Calculated properties

DFT-PBEsol gives Ru5Ti [Cmmm] a ΔEf of -0.1 eV atom⁻¹.
HISS gives RbIF [I4/mmm] a maximum phonon frequency at Γ (simulation cell) of 256.8 1/cm.